DFT results

compound & symmetry & theory & remark & result \\
\hline
Ni$_{2}$Pd$_{7}$ & Fmmm & r²SCAN & doubtful: the run may have ended in a false, metastable or unconverged electronic or spin state & maximum phonon frequency at Γ (simulation cell) 219.7 cm^-1 \\
K2GaCl5 & I4mm & BLYP & - & maximum phonon frequency at Γ (simulation cell) 330.0 cm^-1 \\
ordered Na$_{0.5}$Li$_{0.5}$CaSb$_{0.5}$P$_{0.5}$ & Pm & HSE06 & - & maximum phonon frequency at Γ (simulation cell) 340.5 cm^-1 \\
BaSr3Cd2Sb4 & Cm & HSE06 & - & maximum phonon frequency at Γ (simulation cell) 146.3 cm^-1; ΔE$_{mix}$ vs. Cmc21 Ba$_{2}$CdSb$_{2}$ and Cmc21 Sr$_{2}$CdSb$_{2}$ 15.20 meV/atom \\
AgInGa$_{4}$Te$_{2}$S$_{2}$Se$_{4}$ & P2 & GGA-PBEsol & - & maximum phonon frequency at Γ (simulation cell) 306.2 cm^-1; ΔE$_{mix}$ vs. P-42m AgInGa$_{4}$S$_{4}$Se$_{4}$ and P-42m AgInGa$_{4}$Te$_{4}$Se$_{4}$ -2.227 meV/atom \\
NaAgZnSnS$_{4}$ & I-4 & r²SCAN & - & maximum phonon frequency at Γ (simulation cell) 342.5 cm^-1; ΔE$_{mix}$ vs. I-42m Ag$_{2}$ZnSnS$_{4}$ and I-42m Na$_{2}$ZnSnS$_{4}$ -0.161 meV/atom \\
Ba$_{4}$HfSnO$_{8}$ & Cmmm & r²SCAN & - & maximum phonon frequency at Γ (simulation cell) 762.8 cm^-1; ΔE$_{mix}$ vs. I4/mmm Ba$_{2}$SnO$_{4}$ and I4/mmm Ba$_{2}$HfO$_{4}$ -5.127 meV/atom \\
ZnGePSb & Cm & r²SCAN & - & maximum phonon frequency at Γ (simulation cell) 367.0 cm^-1 \\
LiTaO$_{3}$ & Pm-3m & r2SCAN+D3(BJ) & - & maximum phonon frequency at Γ (simulation cell) 1016 cm^-1 \\
ordered Al$_{0.625}$In$_{0.375}$ & Amm2 & PET-MAD-S 1.6 (machine-learned potential) & doubtful: it relaxed to a cell whose proportions differ from the given one's by over 8% & maximum phonon frequency at Γ (simulation cell) 332.3 cm^-1; mixing energy relative to Al and In in the P63/mmc structure 143.7 meV/atom \\
Rb2Ra2SO2 & C2/m & r²SCAN & - & maximum phonon frequency at Γ (simulation cell) 333.4 cm^-1; ΔE$_{mix}$ vs. C2/m Rb$_{2}$Ra$_{2}$O$_{3}$ and C2/m Rb$_{2}$Ra$_{2}$S$_{3}$ -7.821 meV/atom \\
CsLiSe & P4/nmm & GGA-PBEsol & - & maximum phonon frequency at Γ (simulation cell) 347.5 cm^-1 \\